Computed values

rhombohedral Cu3TiTe3I in No. 160, temperature: 300, bands: hse06, carriers: electrons, doping: 19; phonons at Γ and the response to a field (r2SCAN+rVV10); static dielectric constant εs (AMSET input): 8.9; ħω_po: 19 meV